Simulation summary

[PBE] Ti₃Nb₂CN₄ in R3m, #160, -2% strain applied along the [0001] axis: electronic density of states near the Fermi level (within about 0.2 eV) = 0.387 states/eV per atom
[r²SCAN] ZrReSi (zirconium rhenium silicide) in P6̄2m, #189: electronic density of states near the Fermi level (within about 0.2 eV) = 0.243 states/eV per atom
[PBEsol] VNF in Cmmm, #65 (remark: not the ground state): electronic density of states near the Fermi level (within about 0.2 eV) = 0.411 states/eV per atom, electron spin polarization in an energy window around EF = 86.21 %
[LAK] SiC (silicon carbide) in P6₃/mmc, #194: electronic density of states near the Fermi level (within about 0.2 eV) = 0.062 states/eV per atom
[LDA] NaAgB₂C₂ in P3̄m1, #164, lattice fixed to that of CuAgB₂C₂: electronic density of states near the Fermi level (within about 0.2 eV) = 0.238 states/eV per atom
[SCAN] HfWO4 in P4/mmm, -1.5% uniaxial strain along [001]: electronic density of states near the Fermi level (within about 0.2 eV) = 0.545 states/eV per atom
[PW91] LuNbS₄ (lutetium niobium sulfide) in I4̄m2, #119: electronic density of states near the Fermi level (within about 0.2 eV) = 0.137 states/eV per atom
[RPBE] Cu6PtGa in P4/mmm, -3% biaxial strain in the (110) plane: electronic density of states near the Fermi level (within about 0.2 eV) = 0.349 states/eV per atom
[PBEsol] CaF2-type nickel disilicide: electronic density of states near the Fermi level (within about 0.2 eV) = 0.299 states/eV per atom, ⟨vF⟩ = 6.628 10⁵ m/s
[RPBE] NiCuSe2S2 in P2/m: electronic density of states near the Fermi level (within about 0.2 eV) = 0.551 states/eV per atom
[LDA] Ge₅C₃ in Cm, #8, under biaxial strain of +3% in the (001) plane: electronic density of states near the Fermi level (within about 0.2 eV) = 0.110 states/eV per atom
[PBEsol] MgSnS₂ (magnesium tin sulfide) in P4/mmm, #123, lattice fixed to that of MgSnSe₂: electronic density of states near the Fermi level (within about 0.2 eV) = 0.044 states/eV per atom, polycrystalline shear modulus in the Voigt-Reuss-Hill approximation = 29.37 GPa, E_Hill = 69.64 GPa, C11 = 75.74 GPa, C12 = 22.07 GPa, C13 = 13.51 GPa